- RhMo₂V₃(110) slab (P4/mmm, #123), thickness t = 6.4 Å: LDA (remark: doubtful: it includes the strain energy of another functional's geometry) surface energy 3.13 J/m²
- Zr2Ir (I4/mcm), (101) surface, 8.5 Å film: PBEsol surface energy 1.99 J/m²
- CuAg₂SbSe₄(100) slab (I4̄2m, #121), thickness t = 11.5 Å: HSE06 (remark: doubtful: it includes the strain energy of another functional's geometry) surface energy 0.50 J/m²
- YF3 (P-3c1), (0001) surface, 6.9 Å film: PBEsol surface energy 0.53 J/m²
- Tl₂SeBr₆(101) slab (I4/m, #87), thickness t = 5.9 Å: GAM (remark: doubtful: it includes the strain energy of another functional's geometry) surface energy 0.06 J/m²
- CoMoP(100) slab (Pnma, #62), thickness t = 8.6 Å: HISS (remark: doubtful: it includes the strain energy of another functional's geometry) surface energy 3.57 J/m²
- ScNaS₂(112̄0) slab (R3̄m, #166), thickness t = 3.7 Å: PBEsol surface energy 0.62 J/m²
- Ga₂CuPtCa(100) slab (P4/nmm, #129), thickness t = 6.4 Å: r²SCAN+SOC (remark: doubtful: it includes the strain energy of another functional's geometry) surface energy 1.11 J/m²
- AlHf₄P(100) slab (I422, #97), thickness t = 9.8 Å: LDA (remark: doubtful: it includes the strain energy of another functional's geometry) surface energy 2.68 J/m²
- Mo₃Nb₂Ta(010) slab (Amm2, #38), thickness t = 4.8 Å: WC (remark: doubtful: it includes the strain energy of another functional's geometry) surface energy 3.30 J/m²
- RhSrF₆(112̄0) slab (R3̄m, #166), thickness t = 10.8 Å: r2SCAN surface energy 0.16 J/m²
- InPd₃(100) slab (Pmmn, #59), thickness t = 6.9 Å: r2SCAN surface energy 1.30 J/m²
- CaLa5Au6 (Immm), (001) surface, 15.7 Å film: optB88-vdW (remark: doubtful: it includes the strain energy of another functional's geometry) surface energy 1.02 J/m²
- BiSnCu₂Au₂(100) slab (I4mm, #107), thickness t = 6.3 Å: MACE-MPA-0 (machine-learned potential) surface energy 0.62 J/m²
- PdAu3In3Sn3 (P3m1), (11-20) surface, 4.4 Å film: PET-OMat-S (machine-learned potential) surface energy 0.55 J/m²
- Ga₃PtSr(100) slab (Cmcm, #63), thickness t = 6.3 Å: HSE06 (remark: doubtful: it includes the strain energy of another functional's geometry) surface energy 1.09 J/m²